Calculated properties

Ba₄Bi₂S in I4/mmm, #139, P = 1.5 GPa
functional: PBE0
calculated minimum direct energy gap: 1.617 eV

C₉H₁₄Cl₆N₂O₄ in P2₁, #4
functional: HSE06+D3(BJ)
calculated minimum direct energy gap: 5.588 eV

C9H5N in P-1
functional: HSE06+D3(BJ)
calculated minimum direct energy gap: 3.888 eV
orientationally averaged effective hole mass (harmonic average): 3.055 mₑ

TlCu₃Se₂ in C2/m, #12, (001)-plane biaxial strain: +3%
functional: DFT-HSE06
calculated minimum direct energy gap: 1.129 eV
energy difference ΔE with respect to the unstrained lattice: 5.420 meV per atom
average in-plane normal stress (+ tensile, − compressive): 1.402 GPa

HgSnSe in R3m, #160
functional: DFT (LDA)
calculated minimum direct energy gap: 1.209 eV

Na₂AlScTe₄ in P2/m, #10
functional: DFT-HSE06
calculated minimum direct energy gap: 0.945 eV

Ga₄AlB₃Sb₈ in Pmm2, #25
functional: r2SCAN0
calculated minimum direct energy gap: 1.131 eV

La₂Pd₂O₇ in Fd-3m, #227
functional: HISS
calculated minimum direct energy gap: 3.211 eV